DFT results

Formula, Symmetry, System, Theory, Remark, Result, measured
amorphous In-Ga-Zn-O (In:Ga:Zn = 1:2:1), -, "Ga atom (neighbours O at 1.83, 1.84 and 1.85 Å; H at 1.65 Å; nearest metal Zn at 3.05 Å; 1.65 Å from the defect) at an O vacancy holding one H (charge -1; as H on metal; the missing O was bonded to 1 In and 2 Ga; nearest metals Ga at 1.9 Å, Ga at 1.9 Å, Zn at 3.0 Å, Ga at 3.1 Å and Ga at 3.2 Å)", LAK ΔSCF on r²SCAN geometries, "not checked against measurements; a learned potential made the glass; it may ionize in a larger cell; metals trap two of the electrons, and in HSE06 such forms are almost never as stable as charge +1; includes a lasting rearrangement of the glass; without the cell's charged background, about 0.2 eV higher per unit of positive charge", Ga 2p binding energy relative to the average for gallium in the defect-free film -0.21 eV, -
silyl-transfer reaction Ti(CH3)Cl3 + SiH2Cl2 → Ti(SiHCl2)Cl3 + CH4 in the gas phase, -, -, ωB97X-D3(BJ), -, Ti–C interatomic distance for the bond that reacts in the first reactant 2.01 Å; BO_Mayer(Ti–C) of the reacting bond in reactant 1 1.20; q_Hirshfeld(Ti) in the first reactant 0.45 e; reacting H-Si bond distance in reactant 2 1.47 Å; MBO(H–Si) for the reacting bond in the second reactant 0.94, -
bromine at the Σ5 (310)[001] symmetric tilt grain boundary in fcc copper, -, "solute swapped for a Cu atom 1.1 Å from the plane of the boundary, one per 0.81 nm² of boundary area", r2SCAN meta-GGA, this method missed its lab check, E_seg relative to a substitutional site in bulk Cu (negative if bound) -1.24 eV, -
m-HfO2, -, "Sr_Hf–Cu_i pair, charge 0, spin 1/2, about C1 symmetry, nucleus: Hf with 7 O at 2.04 to 2.29 Å, 3.77 Å from the atom with the most spin", r²SCAN on HSE06 geometries, -, spin-up minus spin-down electron count in the atom's Voronoi cell 0.004 electrons, -
amorphous In-Zn mixed oxide with a molar In-to-Zn ratio of 1:3, -, "Zn atom (bonded to 4 O at 1.94 to 2.10 Å) (the lower in coupling of 2 such), defect-free, melt-quenched sample 5", r²SCAN with semicore states, "such values missed their lab check; a learned potential made the glass; the sign means little, as η is near 1", zinc-67 quadrupolar coupling C_Q -22.3 MHz, -
4H-SiC, -, "P_C–V_C pair, hk configuration on the C sublattice, M = 1 μB (q = +2) and 0 μB (q = +1), metastable geometry in the +2 charge state", DD-r²SCAN, such values missed their lab check, "relaxation energy in charge state +2, from the equilibrium geometry of charge state +1 0.63 eV; Huang-Rhys parameter for charge state +2, from the relaxed geometry of charge state +1 14; 1D effective phonon energy ħΩ, charge +2, +2/+1 CCD 40 meV; relaxation energy in charge state +1, from the equilibrium geometry of charge state +2 0.61 eV; Huang-Rhys parameter for charge state +1, from the relaxed geometry of charge state +2 13; 1D effective phonon energy ħΩ, charge +1, +2/+1 CCD 41 meV", -
"surface reaction CH3CH(CH3)NC(CH2)NCH(CH3)CH3_ads → CH3CH(CH3)NC(CH)NCH(CH3)CH3_ads + H_ads on CoSi2(110), Co/Si termination", -, -, rev-vdW-DF2, this method missed its lab check, "forward barrier Ea,fwd, referenced to the adsorbed reactant 0.69 eV", -
bare (111)-oriented nickel surface, -, "ordered monolayer of the sulfonic acid C8H18O3S (R-SO3H → RSO3* + ½ H2, R = octyl), molecules packed at 3.21 per nm², 1 to a cell", optB88-vdW on rev-vdW-DF2 geometries, not checked against measurements; noisy by about 0.05 eV, substrate workfunction (WF) before SAM deposition 5.39 eV, -
elementary step Al(CH3)2Cl2* → Al(CH3)2Cl* + Cl* on D0₂₃-type ZrAl3(110) with Al termination, -, -, r²SCAN+rVV10//rev-vdW-DF2, this method puts whole depositions too far uphill, "reaction energy E_rxn, non-interacting separate adsorbates -0.48 eV", -
amorphous In-Ga mixed oxide with a molar In-to-Ga ratio of 1:1, -, "O atom (bonded to 4 In; 3.01 Å from the defect) at an O vacancy holding two H (charge +2; as one H on metal and a hydroxyl; the missing O was bonded to 2 In and 1 Ga; nearest metals Ga at 1.8 Å, In at 2.3 Å, In at 2.9 Å, In at 3.7 Å and Ga at 3.7 Å)", r2SCAN meta-GGA, "not checked against measurements; a learned potential made the glass; without the cell's charged background, about 0.2 eV higher per unit of positive charge; with the core hole its sign may differ", "initial-state O 1s core-level binding energy shift relative to the O average in the defect-free film 0.71 eV; O 1s BE shift (initial state only, same atom, defective minus pristine) 0.28 eV", -
GaSb-I, -, "Rh_Ga center, best-case growth conditions for incorporation, μ_Rh = -1.27 eV and μ_Ga = -0.26 eV with the elemental standard states as zero", r²SCAN+rVV10 with HSE06 band edges, an unsure finite-size correction; not checked against measurements, charge-state -1 formation energy (EF at the VB maximum) 2.87 eV; charge-state -2 formation energy (EF at the VB maximum) 3.79 eV; charge-state -3 formation energy (EF at the VB maximum) 5.20 eV, -
a-SiO2 with 4.1 surface OH sites per nm², -, "band of the antisymmetric C-H stretch of CH3 bonded to C (2 modes per cell) at the reacting site before the step O-H* + O-Si(nPr)Cl2* → (O)2Si(nPr)Cl* + HCl (earlier: Si(nPr)Cl3 binds at O-H and loses Cl as HCl), supercell cross-section 1.5 nm²", r²SCAN+rVV10, "one small patch, and a learned potential made the glass", bond length averaged over the stretching bonds 1.093 Å; Cartesian interatomic force constant along the bond 29.8 eV/Å², -
amorphous In-Ga-Zn oxide (In:Ga:Zn = 1:4:1), -, "O atom (bonded to 3 Ga; 3.46 Å from the defect) at an O vacancy (charge +2; the missing O was bonded to 2 Ga and 1 Zn; nearest metals Ga at 1.6 Å, Ga at 2.4 Å, Zn at 2.7 Å, Ga at 3.0 Å and Ga at 3.5 Å)", LAK on r²SCAN geometries, such values missed their lab check; a learned potential made the glass; includes a lasting rearrangement of the glass, ¹⁷O quadrupole coupling constant (C_Q) 5.65 MHz, -
amorphous In-Ga-Zn-O (In:Ga:Zn = 2:1:1), -, "In atom (bonded to 6 O at 2.16 to 2.36 Å), defect-free, melt-quenched sample 8", LAK on r²SCAN geometries, "such values missed their lab check, which had only other elements; a learned potential made the glass", nuclear quadrupole interaction constant C_Q(¹¹⁵In) -166 MHz, -
interstitial H in amorphous In-W-Zn oxide (In:W:Zn = 3:1:2), -, 155-atom sample no. 5, HISS + transition-state theory with r²SCAN prefactors, "a learned potential made the glass; the activation energy is too high, to judge by measurements on In-Ga-Zn oxides", "trap-limited defect diffusivity at 100 °C as log10(D in cm²/s), EF at the CBM, trapping in charge state -1 -41.6; trap-limited defect diffusivity at 200 °C as log10(D in cm²/s), EF at the CBM, trapping in charge state -1 -33.0; trap-limited defect diffusivity at 300 °C as log10(D in cm²/s), EF at the CBM, trapping in charge state -1 -27.4; trap-limited defect diffusivity at 400 °C as log10(D in cm²/s), EF at the CBM, trapping in charge state -1 -23.4", -
one V atom on free-standing monolayer 1H-MoTe2 with one Mo vacancy, -, -, HSE06+rVV10 on r²SCAN+rVV10 geometries, the same calculation in r2SCAN+rVV10 missed its lab check, "binding energy at the most stable site, relative to the free atom (positive = bound) 8.14 eV; ΔETS for atom permeation, referenced to the gas-phase atom -2.56 eV; lowest-energy-site energy with respect to an adatom on the pristine monolayer -6.49 eV; transition-state energy for passing through the sheet, relative to an adatom on the pristine sheet -0.92 eV", -
a 3-atom Ag cluster on bare RuO2(110), -, unreacted with the surface, RPBE, the same calculation in r2SCAN+rVV10 missed its lab check; the slab's magnetism may be an artefact, flat-lying to heaped or upright conversion energy -0.30 eV, -
single Zn adatom at a close-packed step on the V(110) surface, -, -, r²SCAN+rVV10, this method missed its lab check on metal adatoms, "Ead at the lower side of the step edge (isolated-atom reference, negative = stable) -2.083 eV", -
wurtzite AlN, -, "Li_Al center, charge 0, spin 1, about Cs symmetry, nucleus: Al with 4 N at 1.87 to 1.91 Å, 1.89 Å from the atom with the most spin, mean of 2 alike", HSE06 hybrid DFT, the isotropic part lacks core polarization, smallest-magnitude principal component of A(²⁷Al) -12.1 MHz; intermediate-magnitude principal value of the ²⁷Al hyperfine tensor -13.5 MHz; largest-magnitude principal value of the ²⁷Al hyperfine tensor -13.8 MHz, -
rupture of the Si–N linkage upon HF2⁻ attack on Si(NH2)2(OH)–NHSiH3 (a molecular model of silicon nitride) in aqueous media, -, "1 further explicit water, etchant at 1 mol/L, associative path", PBE0-D3(BJ)/SMD//B3LYP-D4, "this method missed its lab check; with so few waters the separated reactants lie too high, so the etchant seems too reactive", "ΔG(separated reactants → reactant complex) at 25 °C 10.5 kJ/mol; free energy of the Si–F bond-forming transition state TS1 relative to the isolated reactants at 25 °C 56.4 kJ/mol; relative free energy ΔG of the adduct IM1 at 25 °C (separated reactants taken as zero) -11.6 kJ/mol; ΔG‡(TS2, H transfer) measured from the separated reactants at 25 °C 51.7 kJ/mol; relative free energy at 25 °C of the adduct formed as the second intermediate, with the sum of the isolated reactants set to zero 52.7 kJ/mol; Gibbs free energy of TS3 (H transfer) relative to the separated reactants at 25 °C 52.6 kJ/mol", -
silyl-transfer reaction WOF4 + Si2Cl6 → WO(SiCl3)F3 + SiCl3F in the gas phase, -, -, ωB97X-D3(BJ), -, "ΔS‡(298 K, 1 bar) relative to separated reactants on the singlet surface -191.5 J/(mol K); zero-point energy correction to the activation enthalpy from separated reactants (singlet pathway) 3.4 kJ/mol", -
zinc-blende ZnSe, -, "P_Se center, minimum-energy configuration at every charge state", HSEsol, not checked against measurements, "trap level Et − Ev (0/−) 0.31 eV; dε(0/-1)/dP, referenced to the VBM -6 meV/GPa; ∂(E_CBM − ε(0/-1))/∂P 73 meV/GPa", "ZnSe (F-43m): defect level above the valence band 87 meV (for P, acceptor, Se site, approximate)"
MgO, "Fm-3m, No. 225", "Re_Mg center, charge +1, spin 1, about D4h symmetry, nucleus: O with 6 Mg at 2.07 to 2.12 Å, 4.69 Å from the atom with the most spin, mean of 16 alike", r²SCAN on HSE06 geometries, -, ¹⁷O quadrupole coupling constant -0.09 MHz; spin-up minus spin-down electron count in the atom's Voronoi cell 0.001 electrons, -
cubic ZnS (F-43m) doped with Br on 3.12% of the S sites (8.0×10²⁰ cm⁻³), -, "periodic charge-neutral doping, pristine r2SCAN lattice constants, SOC not included", TASK on r²SCAN geometries, the same calculation in HSE06 missed its lab check; the Fermi level is uncertain; the sampled k-points may miss some valleys, EF − EV 4.616 eV; doping-induced increase in optical bandgap 0.920 eV, -
β-Si3N4(0001) with 6.0 NH2 and 6.0 NH per nm², -, "reaction N-InMe(NH2)* + NH3 → N-In(NH2)2* + CH4 (co-reactant's ligand exchange; following N-H* + InMe3 → N-InMe2* + CH4 and then N-InMe2* + NH3 → N-InMe(NH2)* + CH4; the grafted In is bonded to one N and two NH2 of the surface), 1.50 nm² cell", transition-state theory on r²SCAN+rVV10, this method missed its lab check on barriers, "base-10 log of the elementary-step rate constant, in s⁻¹, from the adsorbed initial state at 300 °C 0.0; base-10 log of the elementary-step rate constant, in s⁻¹, from the adsorbed initial state at 400 °C 1.8", -
"rutile TiO2, clean (110) surface", -, "ordered monolayer of the sulfonic acid C12H26O3S (R-SO3H → RSO3* + H*, R = dodecyl, H* on a surface anion), molecules packed at 3.49 per nm², 2 to a cell", r²SCAN+rVV10 on rev-vdW-DF2 geometries, this kind of calculation missed its lab check; sensitive to the slab's thickness; such changes were mostly too negative, "ΔΦ (vacuum level shift, no band bending) -0.88 eV", -
silicon dangling bond back-bonded to one silicon and two germanium atoms near the interface of HfO2/SiO2 on Si0.75Ge0.25(001) biaxially strained to match silicon, -, "0.6 Å into the Si0.75Ge0.25 from interface 4, the lower (001) face of Si0.75Ge0.25 against SiO2, total charge 0, reaction: Si-H + H2O → Si-OH + H2", RPBE + transition-state theory with a kT/h prefactor, one path at one site in one model; not checked against measurements, "log10 of the ZPE-corrected forward rate constant in s⁻¹ at 125 °C -4.4; log10 of the ZPE-corrected forward rate constant in s⁻¹ at 400 °C 2.9; log10 kr (s⁻¹, ZPE-corrected, T = 125 °C) -6.6; log10 kr (s⁻¹, ZPE-corrected, T = 400 °C) 1.6", -
amorphous In-Ga-Zn-O (In:Ga:Zn = 3:1:1), -, "O atom (bonded to 3 In; 3.53 Å from the defect) at an O vacancy holding one H (charge +1; as H on metal; the missing O was bonded to 2 In and 2 Zn; nearest metals Zn at 1.5 Å, In at 2.2 Å, In at 2.3 Å, Zn at 2.3 Å and Zn at 3.4 Å)", r2SCAN meta-GGA, such values missed their lab check; a learned potential made the glass, ¹⁷O quadrupole coupling constant (C_Q) 5.09 MHz; asymmetry parameter of the nuclear quadrupole interaction 0.42, -
amorphous In-Ga-Zn oxide (In:Ga:Zn = 5:1:6), -, "Ga atom (with a share of the trapped electrons; neighbours O at 1.91, 1.92 and 2.02 Å; nearest metal Zn at 2.54 Å; 1.55 Å from the defect) at an O vacancy with one H 2.7 Å away (charge -1; as H on metal; the missing O was bonded to 1 In, 1 Ga and 1 Zn; the metals nearest to the vacant site are Ga at 1.6 Å, Zn at 1.7 Å, In at 2.3 Å, Zn at 3.2 Å and Zn at 3.7 Å)", HSE06 on r²SCAN geometries, "such values missed their lab check; a learned potential made the glass; it may ionize in a larger cell; metals trap two of the electrons, and in HSE06 such forms are almost never as stable as charge +1", ⁷¹Ga quadrupolar coupling constant C_Q -27.2 MHz; asymmetry parameter of the nuclear quadrupole interaction 0.82, -
the aqueous cleavage of the Hf-O bond of HfF3-OSi(OH)3 (a cluster model of a silicate of Hf) by HF2⁻, -, "3 further explicit waters, etchant at 1 mol/L, a path on which the metal first binds the new group", r²SCAN-D4/SMD//B3LYP-D4, "this method missed its lab check; includes the metal's uptake of water; the metal may hold too few waters; forms with a further bridge, which can be much lower, were left out", "fourth transition-state free energy with respect to infinitely separated reactants (hafnium–oxygen bond cleavage, 25 °C) -113.4 kJ/mol", -
initially bare (110) surface of rutile GeO2 after exchanging 1.9 oxygen atoms per square nanometer for 2 fluorine atoms apiece, -, 1.07 nm^2 surface supercell, r²SCAN+rVV10, sensitive to the slab's thickness, "nbb,broken per simulation cell 0", -
a bilayer of HfSSe (S-Hf-Se from the bottom) on HfSe2 in AbC CbA stacking, -, "sites lettered from the bottom, anions in capitals, strained to a common lattice", HSE06-D3(BJ) on r²SCAN+rVV10 geometries, "not checked against measurements; sensitive to the layer spacing, which this method didn't relax", stacking energy with respect to AbC AcB 105.25 meV per unit cell, -